Simulation summary

RbBe2F5 (#5)
functional: r2SCAN
longest distance from Be to its first shell of neighbours: 1.577 Å

BeZn3S2Se2 (#35)
functional: r2SCAN
longest distance from Be to its first shell of neighbours: 2.261 Å

Be4Te3Se (#38), biaxial ε_∥ = +1%, (010) plane
functional: HSE06
longest distance from Be to its first shell of neighbours: 2.512 Å
strain normal to the (010) plane: -0.837 %